{"compound": "amorphous GaZnO_x (Ga/Zn = 2/1)", "system": "O atom (bonded to 3 Ga; 3.82 Å from the defect) at interstitial H (charge -1; as H on metal; nearest metals Ga at 1.6 Å, Zn at 1.8 Å, Ga at 3.0 Å, Ga at 3.1 Å and Ga at 3.2 Å)", "method": "r2SCAN", "remark": "not checked against measurements; a learned potential made the glass; usually not the lowest form at this charge; includes a lasting rearrangement of the glass; without the cell's charged background, about 0.2 eV higher per unit of positive charge; with the core hole its sign may differ", "O 1s binding energy shift without final-state effects, relative to the O average in the defect-free film [eV]": 0.03, "initial-state ΔBE(O 1s) vs. the same atom without the defect [eV]": -0.42}
{"compound": "amorphous Ga2O3 (a-Ga2O3)", "system": "O atom (bonded to 3 Ga; 3.39 Å from the defect) at an O vacancy (charge 0; the missing O was bonded to 3 Ga; nearest metals Ga at 1.6 Å, Ga at 1.6 Å, Ga at 2.7 Å, Ga at 3.1 Å and Ga at 3.6 Å)", "method": "r2SCAN", "remark": "not checked against measurements; a learned potential made the glass; with the core hole its sign may differ", "O 1s binding energy shift without final-state effects, relative to the O average in the defect-free film [eV]": 0.63, "initial-state ΔBE(O 1s) vs. the same atom without the defect [eV]": -0.41}